Relaxed structures from a DFT study of RuCpEt(CO)2 adsorbed on bare W(110)

They can include metastable forms and reference structures, such as a clean host or a free molecule. Learned potentials proposed many of the starting structures, and made any amorphous part.

A slab (C9H10O2RuW64), relaxed in r2SCAN+rVV10 with the first 32 atoms held:
86
Lattice="10.9511 0 0 -3.6504 10.3248 0 0 0 28" pbc="T T F"
W 0.913 1.291 5
W 3.65 1.291 5
W 6.388 1.291 5
W 9.126 1.291 5
W 0 3.872 5
W 2.738 3.872 5
W 5.476 3.872 5
W 8.213 3.872 5
W -0.913 6.453 5
W 1.825 6.453 5
W 4.563 6.453 5
W 7.301 6.453 5
W -1.825 9.034 5
W 0.913 9.034 5
W 3.65 9.034 5
W 6.388 9.034 5
W 0 0 7.235
W 2.738 0 7.235
W 5.476 0 7.235
W 8.213 0 7.235
W -0.913 2.581 7.235
W 1.825 2.581 7.235
W 4.563 2.581 7.235
W 7.301 2.581 7.235
W -1.825 5.162 7.235
W 0.913 5.162 7.235
W 3.65 5.162 7.235
W 6.388 5.162 7.235
W -2.738 7.744 7.235
W 0 7.744 7.235
W 2.738 7.744 7.235
W 5.476 7.744 7.235
W 3.636 1.28 9.449
W 7.315 6.493 9.434
W 0.902 1.294 9.483
W 6.377 1.301 9.488
W 9.108 1.299 9.491
W -0.007 3.865 9.478
W 2.742 3.86 9.481
W 5.457 3.878 9.482
W 8.211 3.869 9.476
W 1.843 6.432 9.494
W -0.901 6.454 9.464
W 4.558 6.454 9.515
W -1.823 9.039 9.475
W 0.918 9.026 9.471
W 3.662 9.027 9.483
W 6.394 9.048 9.461
W 2.734 0 11.619
W 8.19 0.02 11.629
W 1.824 2.57 11.621
W -1.811 5.157 11.631
W 0.9 5.154 11.611
W 6.488 5.21 11.59
W -2.724 7.742 11.613
W -0.034 7.742 11.641
W 1.812 10.307 11.603
W 7.284 10.307 11.632
W 4.512 2.572 11.671
W 7.296 2.551 11.75
W 9.994 2.585 11.651
W 5.457 7.744 11.75
W 2.648 7.792 11.709
W 3.67 5.105 11.91
C 5.527 4.069 12.993
C 4.146 7.468 13.311
O 5.811 2.799 13.403
H 2.515 5.013 13.438
O 3.046 7.875 13.817
Ru 5.26 5.819 14.056
C 3.273 5.091 14.344
H 7.596 7.675 14.59
H 3.732 2.977 14.685
H 8.03 5.016 14.718
H 2.758 5.911 14.849
H 2.067 3.435 15.035
C 3.108 3.776 15.084
C 6.969 6.948 15.084
C 7.202 5.548 15.162
C 5.765 7.233 15.794
C 6.136 4.961 15.915
H 5.301 8.203 15.889
H 3.358 3.901 16.141
H 6.028 3.913 16.147
C 5.262 6.016 16.312
H 4.352 5.906 16.881
